First-principles data

compound  case  method  remark  result
amorphous SiO2 with 4.1 OH per nm²  band of the antisymmetric C-H stretch of CH3 bonded to N (the highest in wavenumber of 3 such; one mode per cell) at the reacting site before the step O-H* + (O)2Hf(NEtMe)2* → (O)3Hf(NEtMe)* + HNEtMe (earlier: Hf(NEtMe)4 binds at O-H and loses NEtMe as HNEtMe, then the grafted group loses NEtMe as HNEtMe to another O-H), 1.5 nm² cell  DFT-PBEsol  not checked against measurements; one small patch, and a learned potential made the glass  infrared intensity (per cell, field normal to the surface) 3.9 km/mol
otherwise H-covered Si(110)  band of the Si-C stretch of CH3 bonded to Si (one mode per cell) at the reacting site after the step SiH3CH3(g) → SiH3* + CH3* (at two bonded surface atoms (bare Si and bare Si)), 1.3 nm² cell  DFT-PBEsol  not checked against measurements; the product may have lower forms  infrared intensity (per cell, field normal to the surface) 0.8 km/mol
amorphous InGaZnO₄ slab bearing 6.9 OH per square nanometer of surface  band of the bend of OH bonded to Ga and W (the lower in wavenumber of 2 such; one mode per cell) at the reacting site before the step O-WF5* + H2O → O-WF4(OH)* + HF (earlier: WF6 binds at O-H and loses F as HF), 1.2 nm² per periodic cell  r2SCAN+rVV10  not checked against measurements; one small patch, and a learned potential made the glass  infrared intensity (per cell, field normal to the surface) 15 km/mol
p(2×2) asymmetric-dimer phase of bare Ge(100)  band of the antisymmetric deformation of CH3 bonded to N (mixed with the umbrella of CH3 bonded to N; 16 modes per cell) at the reacting site after the step Hf(NMe2)4 → Hf(NMe2)3* + NMe2*, 1.3 nm² per periodic cell  DFT-PBEsol  not checked against measurements; another conformer than in r2SCAN+rVV10; the product may have lower forms; rough, from few k-points  infrared intensity (per cell, summed over both in-plane directions) 360 km/mol
clean (0001) surface of ruthenium  band of the torsion of CH3 bonded to N (mixed with the skeletal bend at N bonded to two C, Hf and Ru; rock of CH3 bonded to N; the higher in wavenumber of 2 such; one mode per cell) at the reacting site after the step Hf(NMe2)4 → Hf(NMe2)3* + NMe2*, 1.0 nm² per periodic cell  DFT-PBEsol  not checked against measurements; the product may have lower forms  infrared intensity (per cell, field normal to the surface) 0.5 km/mol
β-Si3N4(0001) with 6.0 NH2 and 6.0 NH per nm²  band of the Si-N stretch of NH bonded to Hf and Si (one mode per cell) at the reacting site after the step N-H* + Hf(MeCp)2Me(OMe) → N-Hf(MeCp)2(OMe)* + CH4, 1.5 nm² cell  DFT-PBEsol  not checked against measurements; the product may have lower forms; rough, from few k-points  infrared intensity (per cell, summed over both in-plane directions) 72 km/mol
clean (110) surface of molybdenum  band of the antisymmetric C-H stretch of CH3 bonded to C (mixed with the C-H stretch of CH bonded to two C and two Mo; one mode per cell) at the reacting site after the step Pt(MeCp)Me3 → Pt(MeCp)Me2* + Me*, 1.1 nm² per periodic cell  r2SCAN+rVV10  not checked against measurements; other bonds also changed, which the equation doesn't show; the product may have lower forms  infrared intensity (per cell, field normal to the surface) 0.3 km/mol